Calculated properties

compound & case & functional & remark & per-cell infrared absorption intensity for light polarized normal to the surface [km/mol] \\
\hline
W(110) with no preadsorbed species & band of the C-C stretch of CH3 bonded to C (mixed with the wag of CH2 bonded to C and Ru; rock of CH2 bonded to C and Ru; the higher in wavenumber of 2 such; one mode per cell) at the reacting site after the step Ru(dmbd)(CO)3 → Ru(dmbd)(CO)2* + CO* (dmbd = 2,3-dimethylbutadiene), 1.1 nm² cell & r²SCAN+rVV10 & not checked against measurements; the product may have lower forms & 0.0 \\